[HSE06 hybrid DFT] Pb8ScIn15O40 (Cm): calculated VBM–CBM gap = 1.7 eV
[r²SCAN+U] beta-UNiO4: volumetric mass density = 8.26 g/cm3, energy above the convex hull of competing phases = 5 meV/atom